Calculated properties

formula	space group	case	lab value	functional	result
Sn7Si5	P3m1	at 1 GPa	-	PBE+D2	density of states within about 0.4 eV of the Fermi level 0.194 states/eV per atom
InB7P8	Pmm2	-	-	GFN1-xTB (tight binding)	density of states within about 0.4 eV of the Fermi level 0.101 states/eV per atom
NbMoO4	C2/m	-1.2% biaxial strain in the (010) plane	-	r²SCAN	density of states within about 0.4 eV of the Fermi level 0.258 states/eV per atom; energy relative to the unstrained cell 5.071 meV/atom; mean in-plane stress, positive in tension -5.678 GPa
W5Mo2N7	P-6m2	+3% shear strain between [0001] and [11-20]	-	LDA	density of states within about 0.4 eV of the Fermi level 0.518 states/eV per atom
Cd2SeTe	Cm	-	-	GGA-PBEsol	density of states within about 0.4 eV of the Fermi level 0.299 states/eV per atom
PtSn3P2	P1	-	-	GGA-PBE	density of states within about 0.4 eV of the Fermi level 0.204 states/eV per atom
HfNb5N6	Cmmm	-	-	r²SCAN	density of states within about 0.4 eV of the Fermi level 0.422 states/eV per atom
WTiO4	Pmn21	-	-	r²SCAN	density of states within about 0.4 eV of the Fermi level 0.406 states/eV per atom
MoCoAl10	R-3	-	-	GGA-PBE	density of states within about 0.4 eV of the Fermi level 0.453 states/eV per atom
HfZrTa2Se8	P2/m	-	-	LDA	density of states within about 0.4 eV of the Fermi level 0.414 states/eV per atom
Ge5C7	P3m1	-2% biaxial strain in the (0001) plane	-	r2SCAN+SOC	density of states within about 0.4 eV of the Fermi level 0.138 states/eV per atom
V2TaNbO8	Pm	spins ferromagnetic	-	r2SCAN+rVV10	density of states within about 0.4 eV of the Fermi level 0.368 states/eV per atom; spin polarisation near the Fermi level 70.16 %; largest spin moment on one atom 1.667 μB
CuS2	Pa-3	started as Pa-3	-	LDA	density of states within about 0.4 eV of the Fermi level 0.463 states/eV per atom
cubic ferrosoferric oxide	-	-	ordered moment = 3.7 μB (powder, for Fe, 298 K, B (octahedral) site, room temperature uncertain)	LDA	density of states within about 0.4 eV of the Fermi level 0.532 states/eV per atom; spin polarisation near the Fermi level -59.92 %; largest spin moment on one atom 3.412 μB
ordered NiGe0.5Si0.5	Pm	-	-	GGA-PBEsol	density of states within about 0.4 eV of the Fermi level 0.329 states/eV per atom
Ti3MoSi8	P2/m	-	-	GGA-PBE	density of states within about 0.4 eV of the Fermi level 0.560 states/eV per atom